First-principles data

When Nb2MoCo (space group P4/mmm) is calculated with RPA@PBEsol (remark: doubtful: it includes the strain energy of another functional's geometry), the formation energy is -0.07 eV/atom.
We ran r2SCAN on MoPd$_{3}$Te$_{2}$Se$_{6}$ (space group #1) and found that its formation energy is -0.30 eV/atom.